Simulation summary

## a-Si₂N₂O with coverages of 1.7 nm⁻² for NH₂, 3.4 nm⁻² for OH and 3.4 nm⁻² for NH, etch step (*NH)2(*O)Si(OH) + H2O(g) → (*NH)2Si(OH)2 + *OH (H2O breaking the Si-O back bond), reacting Si: initial d(Si-O) = 1.62, 1.66 Å, d(Si-N) = 1.70, 1.73 Å, 1.66 Å bond broken, 1.18 nm² supercell
r2SCAN+rVV10 results
remark: not checked against measurements; one patch of a glass that a learned potential made; one site of one small amorphous model; the surface is metastable, as it has a lower form
E_ads of the reactant (negative if bound): -0.74 eV

## gas-phase ligand exchange Rh(acac)(cod) + AlH(CH3)2 → RhH(cod) + Al(acac)(CH3)2, acac: acetylacetonate, cod: 1,5-cyclooctadiene
PBE0-D3(BJ)//ωB97X-D3(BJ) results
remark: not checked against measurements
ΔH of reaction at 298 K: -80.7 kJ mol⁻¹

## ordered Hf₀.₅Zr₀.₅O₂ [Pc], interstitial hydrogen complexed with yttrium incorporated on the zirconium sublattice, polar orthorhombic, layer-by-layer Hf/Zr ordering on (001), defect charge -1, total spin 1/2, defect point group ≈ C1
DD-PBE0 on HSE06 geometries results
remark: this charge is never the stable one
spin population summed over all H atoms: 0.21 electrons
spin population summed over all Hf atoms: 0.08 electrons
spin population summed over all O atoms: 0.27 electrons
spin population summed over all Y atoms: 0.00 electrons
spin population summed over all Zr atoms: 0.44 electrons

## amorphous In-Ga-Zn-O (In:Ga:Zn = 5:1:6), In atom (bonded to 6 O; 3.82 Å from the defect) at an O vacancy holding two H (charge +2; as one H on metal and a hydroxyl; the missing O was bonded to 1 In and 2 Zn; nearest metals Zn at 1.9 Å, Zn at 2.0 Å, In at 2.2 Å, Zn at 2.7 Å and Zn at 3.1 Å)
HSE06 on r2SCAN geometries results
remark: such values missed their lab check, which had only other elements; a learned potential made the glass
¹¹⁵In nuclear quadrupole coupling constant (C_Q): 113 MHz

## (OH + H)/Si(100)-(2×1) with one pair on every dimer and all pairs oriented alike along the row, band of the Si-O stretch of O bonded to Hf and Si (mixed with the Hf-O stretch of O bonded to Hf and Si; one mode per cell) at the reacting site before the step O-H* + O-HfCl3* → (O)2HfCl2* + HCl (earlier: HfCl4 binds at O-H and loses Cl as HCl), computational cell 1.2 nm² in area
DFT (PBEsol) results
vibrational frequency in the harmonic approximation: 908 cm-1

## the gas-phase abstraction Ga(CH3)3 + CF3 → Ga(CH2)(CH3)2 + CHF3
ωB97X-D3(BJ) results
ΔS of reaction at 1 bar and 298 K: 2.2 J/(mol K)
ΣZPE(products) − ΣZPE(reactants): 1.6 kJ mol⁻¹

## zinc-blende InP, phosphorus-on-indium antisite defect, charge +1, spin 1/2, about C3v symmetry, nucleus: In with 4 P at 2.56 Å, 6.46 Å from the atom with the most spin, mean of 3 alike
HSE06 hybrid DFT results
remark: its structure isn't quite that of the measured centre
net unpaired spin inside the atomic Voronoi polyhedron: 0.006 electrons
PAW-sphere s spin population of the atom: 0.002 electrons
p-projected spin magnetization within the atom's PAW sphere: 0.004 electrons
d contribution to the site's PAW-sphere spin magnetisation: 0.001 electrons

## Cu [Fm3̄m], pair of substitutional vanadium (replacing copper) and interstitial carbon atoms, 108 atoms in the defect-free supercell
PBEsol on rescaled r2SCAN geometries results
remark: not checked against measurements; only an order of magnitude, with no vibrational entropy
log₁₀ K_pair at 100 °C (dilute-limit equilibrium ratio of pair concentration to the product of isolated-solute concentrations, all per host atom): 16.4
log₁₀ K_pair at 400 °C (dilute-limit equilibrium ratio of pair concentration to the product of isolated-solute concentrations, all per host atom): 9.4

## GaAs [F4̄3m], under (111)[11̄0] shear, all other stress components relaxed
DFT (PBEsol) results
τ_true at shear strain γ = 21%: 5.64 GPa
τ_true at shear strain γ = 24.5%: 5.84 GPa
τ_true at shear strain γ = 28%: 5.85 GPa
τ_true at shear strain γ = 31.5%: 5.68 GPa

## amorphous ternary oxide containing indium and zinc in a mole ratio of 2 to 1, hydroxyl's O at interstitial H (charge +1)
LAK ΔSCF on r2SCAN geometries results
remark: a learned potential made the glass; without the cell's charged background, about 0.2 eV higher per unit of positive charge; some sites aren't minima in HSE06; some sites include a lasting rearrangement of the glass
O 1s ⟨ΔE_b⟩ over 32 sites (zero at the mean O binding energy of the film without defects): 1.67 eV
O 1s core-level shift (CLS) from the mean O 1s BE of the defect-free film, minimum across 32 sites: 1.02 eV
O 1s chemical shift with respect to the average O 1s binding energy in the defect-free film, highest of 32 sites: 2.41 eV
O 1s ⟨ΔE_b⟩ over the 5 sites with bonds to 2 In (zero at the mean O binding energy of the film without defects): 1.22 eV
ΔBE(O 1s) vs. the defect-free film's O mean, avg. of the 10 sites bonded to 2 In + 1 Zn: 1.79 eV
O 1s ⟨ΔE_b⟩ over the 10 sites with bonds to 3 In (zero at the mean O binding energy of the film without defects): 1.74 eV

## fluorine incorporated in place of oxygen in an amorphous oxide of In, Ga and Zn in the atomic ratio 5:1:3
DD-PBE0 results
remark: a learned potential made the glass; not checked against measurements; some sites trap no further electrons; some of its traps are shallow in r2SCAN, and may ionise in a larger cell
σ of ε(+1/-1) over sites: 0.26 eV

## gas-phase dissociative ionization e⁻ + Mo(C2Me2)(CO)5 → Mo(CO)5 + MeC≡CMe⁺ + 2 e⁻, C2Me2: 2-butyne
ωB97M-V//ωB97X-D3(BJ) results
remark: not checked against measurements
thermodynamic threshold (T = 0 K): 10.31 eV

## third transition state in the aqueous cleavage of the Si-Si bond of SiH-Si at a corner of a ten-atom cage cut from silicon and capped with H, as on a (111) face (a cluster model of silicon) by HF2⁻ with NH4⁺, 3 further explicit waters, etchant at 1 mol/L, its parts already together, associative path; at this point: 2 H transfers
B3LYP-D4/C-PCM results
interatomic distance r(Si-Si) for the bond to the departing group: 3.697 Å
magnitude of the imaginary wavenumber: 372 cm-1

## α-Al₂O₃ [R3̄c], silicon incorporated on the aluminum sublattice complexed with chlorine incorporated on the oxygen sublattice, charge +1, spin 1/2, about C1 symmetry, nucleus: Si with 3 O at 1.68 to 1.73 Å and 1 Cl at 2.38 Å, part of the defect and with the most spin
PBEsol on HSE06 geometries results
remark: this charge is never the stable one
net unpaired spin inside the atomic Voronoi polyhedron: 0.479 electrons

## SiO₂, PKA on the O sublattice, alpha-quartz phase, 2 bonds to silicon, simulation cell of 180 atoms at 0 K, initial velocity roughly 3° from straight at a bond partner, 3° from head-on to a bonded neighbour and 71° from c, Si atom 1.6 Å forward along the launch line and 0.1 Å off it
r2SCAN molecular dynamics results
remark: the pseudopotentials are a few % off in the closest collision
peak kinetic energy of the most energetic secondary recoil for a primary recoil of 46.9 eV: 34.2 eV
peak kinetic energy of the most energetic secondary recoil for a primary recoil of 51.4 eV: 37.9 eV

## single Sc atom on suspended single-layer InSe with one V_Se in the top face, transition-state structure for through-plane migration across the sheet
r2SCAN+rVV10 results
Δz from the sheet mid-plane (positive upward): 1.72 Å
Bader charge on the Sc atom: 1.49 e
Hirshfeld moment on Sc: 0.31 Bohr magnetons
total spin moment M_tot: 1 Bohr magnetons
nearest-neighbour Sc–Se distance: 2.43 Å
nearest-neighbour Sc–In distance: 2.87 Å

## amorphous In-Ga oxide (In:Ga = 3:1), O atom (bonded to 3 In and 1 Ga; 2.26 Å from the defect) at interstitial H (charge -1; as a hydroxyl; nearest metals In at 2.4 Å, Ga at 2.6 Å, In at 2.6 Å, In at 2.7 Å and In at 2.8 Å)
LAK on r2SCAN geometries results
remark: such values missed their lab check; a learned potential made the glass; it may ionize in a larger cell; metals trap two of the electrons, and in HSE06 such forms are almost never as stable as charge +1
C_Q (e²qQ/h) of ¹⁷O: -1.45 MHz

## Zn-Si co-doped wurtzite Al₀.₆₇Sc₀.₃₃N with 2.08% Zn and 2.08% Si on the cation sites, stress-free, single Al₃₀Sc₁₆SiZnN₄₈ special quasirandom structure, lowest-barrier path found without constraints for polarization reversal in 48 formula units
HSE06 on r2SCAN+rVV10 geometries results
remark: not checked against measurements
ferroelectric switching barrier: 59.9 meV per formula unit

## aqueous conversion of [Cu(NO3)(OH)(H2O)4] (octahedral, doublet, ligand bound by 1 O) to [Cu(NO3)(OH)(H2O)2] (square planar, doublet, ligand bound by 1 O), balanced by liquid water; ligand, in any protonation state: nitrate
PBE0-D3(BJ)/SMD//B3LYP-D4 with no outer waters results
remark: not checked against measurements
ΔG°(25 °C): -9.8 kJ mol⁻¹

## perovskite-type BaTiO₃ in which sodium replaces 4 of the barium atoms and niobium replaces 4 of the titanium atoms in 8 formula units, SQS (one configuration), zero-stress relaxation, space group Cc
DD-PBE0 on r2SCAN+rVV10 geometries results
remark: not checked against measurements
calculated E_g: 3.30 eV

## silylation Ru(CH₂CHCH₂)₂(cod) + SiH₄ = Ru(CH₂CHCH₂)(SiH₃)(cod) + CH₃CHCH₂, gas phase, cod: 1,5-cyclooctadiene
transition-state theory with Eckart tunneling on ωB97M-V//ωB97X-D3(BJ) results
remark: not checked against measurements; part of the path wasn't followed, so the barrier may be higher
log10 of the per-collision reaction probability at 100 °C in the high-pressure limit: -14.0
log10 of the per-collision reaction probability at 200 °C in the high-pressure limit: -11.8
log10 of the per-collision reaction probability at 300 °C in the high-pressure limit: -10.3
log10 of the per-collision reaction probability at 400 °C in the high-pressure limit: -9.3

## gas-phase protolysis Pt(CH3)(cod)I + HI → Pt(cod)I2 + CH4, cod: 1,5-cyclooctadiene
ωB97X-D3(BJ) results
new Pt–I bond length in the first product: 2.57 Å
MBO(Pt–I) for the new bond in the first product: 0.82
Hirshfeld partial charge on the Pt atom of the first product: 0.32 e
r(H–C) for the bond formed in the second product: 1.10 Å
Mayer bond order of the second product's new hydrogen–carbon bond: 1.00

## m-HfO₂, oxygen-site vacancy complexed with niobium incorporated on the hafnium sublattice, energetically preferred configuration in each charge state
DD-r2SCAN results
remark: the supercell may bias an open shell's anisotropy; not checked against measurements
formation energy shift per percent of tensile biaxial (001) strain, q = -1, at E_F = E_V: -36 meV/%
formation energy strain slope, uniaxial tension ∥ [100], q = -1, E_F − E_VBM = 0: -51 meV/%

## TiN [Fm-3m], free-standing 1.06 nm thick (100) film, 5 atomic layers, with 5.6 Cl atoms/nm² adsorbed in an ordered layer on the top face
r2SCAN meta-GGA results
remark: not checked against measurements
adsorption energy per Cl atom relative to ½ Cl₂ (negative = bound, no ZPE): -2.41 eV

## aqueous process that converts HCl + In(OH)₂(NHInF₂(H₂O))(H₂O) to In(OH)₂(NH₂)(H₂O) + InF₂Cl(H₂O), undissociated species, c = 1 mol/L, pure H2O as implicit solvent only
LC-ωPBE-D3(BJ)/SMD//B3LYP-D4 results
remark: checked against only a few measurements
Gibbs free energy of reaction at 25 °C: -65.3 kJ mol⁻¹

## hexagonal La₂O₃(0001) hydroxylated to 10.0 OH groups/nm², surface O atom (bonded to 3 La, and to Al of the adsorbate; 0.8 Å below the adsorbate-free surface's top heavy atom) beside the adsorbed product of the step O-AlMe2* + H2O → O-AlMe(OH)* + CH4 (earlier: AlMe3 monomer binds at O-H and loses Me as CH4), adsorbed at a surface density of 0.83 × 10¹⁴ per cm²
HSE06 ΔSCF on r2SCAN+rVV10 geometries results
remark: its lab check passed, but had no case like this; one of several forms of this termination; the surface is metastable, as it has a lower form; the substrate's O line converged slowly; the product may have lower forms; a little less sure, as it converged slowly
O 1s core-level shift with respect to the substrate line: 0.82 eV

## the reaction Sc(MeCp)* → Sc(cyclo[C(CH2)CHCHCHCH])* + H* on Sc/Si-terminated ScSi(010) (axes c < a < b)
RPBE//rev-vdW-DF2 results
remark: this method puts whole depositions too far uphill
energy change of the surface reaction, each species adsorbed on its own: -0.25 eV

## gaseous VF, name: vanadium monofluoride
binary-encounter-Bethe (BEB) theory on G0W0 levels//ωB97X-D3(BJ) results
remark: not checked against measurements
electron-impact TICS at 8 eV: 0.0905 Å²
electron-impact TICS at 10 eV: 0.517 Å²
electron-impact TICS at 12 eV: 0.980 Å²
electron-impact TICS at 15 eV: 1.68 Å²
electron-impact TICS at 20 eV: 2.84 Å²
electron-impact TICS at 30 eV: 4.27 Å²

## ZrN [Fm-3m], interstitial Ar, Ar takes a site of N and pushes that atom out, under 1 bar of Ar, if no compound forms
RPBE on rescaled r2SCAN geometries results
remark: not checked against measurements; the small cell strains the interstitial, raising its energy
log₁₀ solubility of Ar (Ar/host atomic ratio) at 100 °C: -177.4
log₁₀ solubility of Ar (Ar/host atomic ratio) at 400 °C: -101.2
log₁₀ solubility of Ar (Ar/host atomic ratio) at 800 °C: -65.9

## h-BN [P63/mmc], vacancy of B, net spin 1 μB at charge 0 and 2 μB at charge -1
HSE06 hybrid DFT results
remark: may be a broken-symmetry spin state; such values missed their lab check
emission FWHM at 0 K for electron capture in charge state 0: 0.49 eV
emission bandwidth at 0 K for hole capture by a center of charge -1: 0.49 eV

## wurtzite BeO with Zn on 41.7% of the cation sites, stress-free, one quasi-random Be28Zn20O48 cell, uniform polarization reversal through the layered hexagonal structure
DFT-LDA results
remark: not checked against measurements
ferroelectric switching barrier: 269.4 meV per formula unit
reaction energy of polarization switching, E_final − E_initial, without dopant rearrangement: 0.1 meV per formula unit

## amorphous InGaZnO₄ with a low mass density of 5.24 g cm⁻³, O atom (of a hydroxyl; neighbours Zn at 2.11 Å (which has 4 O), In at 2.28 Å (6 O), In at 2.37 Å (6 O); H at 0.975 Å; 0.97 Å from the defect) at interstitial H (charge +1; as a hydroxyl; nearest metals Zn at 2.5 Å, Zn at 2.5 Å, In at 2.8 Å, In at 2.8 Å and Ga at 2.9 Å)
r2SCAN with half a core hole results
remark: such values missed their lab check; a learned potential made the glass; includes a lasting rearrangement of the glass
chemical shift of the O K absorption edge onset vs. the same atom with the defect absent: 2.03 eV
O K-edge XAS spectral centroid relative to that of the same atom in the absence of the defect: 1.40 eV